Calculated properties

Ni_Pd in Ga4Ag2PdBa (space group #166) (on 1 of 4 sublattice sites) was studied in optB88-vdW, where its density of states within about 0.4 eV of the Fermi level equals 0.410 states/eV per atom.

Sc3Co2Si3 (space group Cmcm) was studied in v2-sregTM, where its density of states within about 0.4 eV of the Fermi level equals 0.674 states/eV per atom.

Within rVV10, neutral V_S (site 4 of 4) in Sn4S4Se3Te (space group #6) (cell size N_atoms = 24) is found to have a density of states within about 0.4 eV of the Fermi level of 0.211 states/eV per atom.

Rh_Pt (3-fold site) in platinum sesquisulfide (Pt2S3) (space group #166) (on 1 of 12 sublattice sites) was studied in DFT-LDA, where its density of states within about 0.4 eV of the Fermi level equals 0.259 states/eV per atom.

AgPd2Y5 (space group #69) was studied in HISS, where its density of states within about 0.4 eV of the Fermi level equals 0.808 states/eV per atom.

Within HSE06 hybrid DFT, AuSnSb (space group R3) is found to have a density of states within about 0.4 eV of the Fermi level of 0.384 states/eV per atom.

Within r²SCAN+rVV10, hcp Ru (space group P63/mmc) is found to have a density of states within about 0.4 eV of the Fermi level of 0.744 states/eV per atom.

Cd_Ag (site 4 of 6) in In2Ag3Au (space group #156) (on 1 of 24 sublattice sites) was studied in DFT (PBEsol), where its density of states within about 0.4 eV of the Fermi level equals 0.327 states/eV per atom.

Hf_Zr in Al2GaZr (space group #123) (on 1 of 8 sublattice sites) was studied in rSCAN, where its density of states within about 0.4 eV of the Fermi level equals 0.418 states/eV per atom.

Within DFT (PBEsol), Cl_O in uranium dioxide (UO2) (space group #225) (on 1 of 16 sublattice sites) (remark: doubtful) is found to have a density of states within about 0.4 eV of the Fermi level of 1.526 states/eV per atom and a spin polarisation near the Fermi level of 86.69 %.

A15 trimolybdenum silicide was studied in BEEF-vdW, where its density of states within about 0.4 eV of the Fermi level equals 0.499 states/eV per atom.

Hf_Y in Ga4CuPt3Y2 (space group #21) (on 1 of 6 sublattice sites) was studied in r2SCAN meta-GGA, where its density of states within about 0.4 eV of the Fermi level equals 0.483 states/eV per atom.

Within HSE06 hybrid DFT, a neutral N interstitial in HfTa5W6 (space group C2/m) (24-atom cell) is found to have a density of states within about 0.4 eV of the Fermi level of 0.588 states/eV per atom.

Neutral V_Sb (site 2 of 3) in Pd3CaSr2Sb4 (space group #115) (cell size N_atoms = 30) was studied in SOGGA11, where its density of states within about 0.4 eV of the Fermi level equals 0.419 states/eV per atom.

Within r2SCAN meta-GGA, Mn substituting for Ni in Fe2NiZnN (space group P4/mmm) (25% Mn) is found to have a density of states within about 0.4 eV of the Fermi level of 0.500 states/eV per atom, a spin polarisation near the Fermi level of -62.60 %, a net spin moment of the cell of 23.44 μB and a largest spin moment on one atom of 3.164 μB.

Within r²SCAN+SOC, ZnCa3Sr (space group #8) is found to have a density of states within about 0.4 eV of the Fermi level of 1.036 states/eV per atom.

Within r2SCAN meta-GGA, Zr_Yb in PbPdYb (space group #189) (on 1 of 9 sublattice sites) (remark: doubtful: the average over energy may be far from the value at the Fermi level itself, and can even change the other way) is found to have a density of states within about 0.4 eV of the Fermi level of 4.104 states/eV per atom.

In2CuMn (space group #123) was studied in DFT (PBEsol), where its density of states within about 0.4 eV of the Fermi level equals 0.443 states/eV per atom, its spin polarisation near the Fermi level equals -30.31 %, its shear modulus (Hill average) equals 37.28 GPa, its Young's modulus (Hill average) equals 99.10 GPa, its elastic constant C11 equals 150.5 GPa and its elastic constant C12 equals 58.95 GPa.

Within r2SCAN meta-GGA, Al5Ga2Ca2 (space group #123) is found to have a density of states within about 0.4 eV of the Fermi level of 0.305 states/eV per atom.

A neutral C interstitial in Y5PdAl4 (space group P4/mmm) (40-atom cell) was studied in DFT (PBEsol), where its density of states within about 0.4 eV of the Fermi level equals 0.481 states/eV per atom.

Within DFT (PBEsol), Zr_Ta (site 1 of 3) in ordered Ta0.875Nb0.125 (space group #139) (14.3% Zr doping) is found to have a density of states within about 0.4 eV of the Fermi level of 1.396 states/eV per atom.

Within r2SCAN meta-GGA, Ni_Co (site 3 of 3) in Co5Fe9Mn2 (space group #123) (on 1 of 10 sublattice sites) is found to have a density of states within about 0.4 eV of the Fermi level of 0.525 states/eV per atom, a spin polarisation near the Fermi level of -14.98 %, a net spin moment of the cell of 76.69 μB and a largest spin moment on one atom of 2.804 μB.

Cu_Ni in NiZrSi (space group #129) (on 1 of 8 sublattice sites) was studied in BLYP, where its density of states within about 0.4 eV of the Fermi level equals 0.606 states/eV per atom.

Within r2SCAN meta-GGA, Ag3SiTe4 (space group #31) is found to have a density of states within about 0.4 eV of the Fermi level of 0.527 states/eV per atom.

Within HISS, Hf_Zr in PtZr2Si2 (space group #12) (on 1 of 14 sublattice sites) is found to have a density of states within about 0.4 eV of the Fermi level of 0.391 states/eV per atom.

Ge9Si2C (space group P3m1) was studied in GFN1-xTB (tight binding), where its density of states within about 0.4 eV of the Fermi level equals 0.152 states/eV per atom.

Within DFT (PBEsol), A15 Nb3Te is found to have a density of states within about 0.4 eV of the Fermi level of 0.527 states/eV per atom.

A neutral Ru vacancy (next to 6 Ru, 2 Sb and 6 Ti) in Ti5Ru6Sb (space group Immm) (24-atom cell) was studied in HISS (remark: doubtful: the average over energy may be far from the value at the Fermi level itself, and can even change the other way), where its density of states within about 0.4 eV of the Fermi level equals 0.044 states/eV per atom.

Within r2SCAN meta-GGA, Sn2Ni3Sb2 (space group #1) is found to have a density of states within about 0.4 eV of the Fermi level of 0.406 states/eV per atom.

La2Te5 (space group P21/m) was studied in HSE12s, where its density of states within about 0.4 eV of the Fermi level equals 0.189 states/eV per atom.

Within rVV10, Ga_Sn in ordered V3Sn0.5Ge0.5 (space group #200) (on 1 of 4 sublattice sites) is found to have a density of states within about 0.4 eV of the Fermi level of 1.343 states/eV per atom.

Neutral V_W (site 1 of 2) in W3TiN4 (space group #44) (cell size N_atoms = 32) was studied in HSEsol, where its density of states within about 0.4 eV of the Fermi level equals 0.160 states/eV per atom.